[TPSSh] trigonal InGeCrF6 [No. 143], +1.5% strain along [11-20], no Poisson relaxation: theoretical E_gap = 2.99 eV
[DFT-PBEsol] rhombohedral YRhH6 [No. 166]: hole effective mass m_h* harmonically averaged over directions = 0.222 m_0, VRH shear modulus G = 50.98 GPa, Hill-averaged Young's modulus = 127.2 GPa, stiffness matrix element C11 = 172.8 GPa, stiffness matrix element C12 = 47.06 GPa
[PBEsol+DMFT] tetragonal Ti2W [No. 139]: largest persistent d-electron local moment in the paramagnet = 0.210 Bohr magnetons, largest instantaneous d-electron local moment = 1.631 Bohr magnetons, effective mass enhancement = 1.155
[DFT (LDA)] hexagonal WCu2 [No. 191]: ΔE_f = 0.35 eV atom⁻¹
[MS0] orthorhombic AgPdIn2Bi2 [No. 22]: ΔE_f = -0.13 eV atom⁻¹
[DFT (r2SCAN)] tetragonal La2CdCu [No. 123]: density = 6.959 g/cc, mean nearest-neighbour distance = 3.217 Å, a = 3.769 Å, length of lattice vector c = 7.622 Å, mean bond length between the Cd site and its 14 nearest neighbours = 3.569 Å
[DFT-PBEsol] hexagonal LiZnP [No. 186]: hole effective mass m_h* harmonically averaged over directions = 0.243 m_0, VRH shear modulus G = 47.81 GPa, Hill-averaged Young's modulus = 117.6 GPa, stiffness matrix element C11 = 146.4 GPa, stiffness matrix element C12 = 63.48 GPa
[r2SCAN+SOC] NaAg2InCl6 [R3]: theoretical E_gap = 2.40 eV